Simulation summary

According to PBEsol, FeAsTe in P21/c has a formation energy from the elements of -0.33 eV atom⁻¹.